Task: estimate the one-shot HSE06 on r2SCAN+rVV10 orbitals and geometries result for a polar o-phase (Pca21) HfO2 (011) film with 8 layers of metal ions and vacuum on both sides (c as the polar axis, uptake of 3 H2O per surface in a 37 Å² cell) (remark: not checked against measurements).
Answer: bulk energy difference ΔE, parent phase minus monoclinic (P21/c) phase 71.9 meV per cation